{"compound": "rhombohedral NbW2B6", "space_group": "R-3m", "method": "LDA", "remark": "doubtful: it includes the strain energy of another functional's geometry", "excess enthalpy over a mechanical mixture of P6/mmm NbB2 and P6/mmm WB2 [meV atom⁻¹]": -18.26}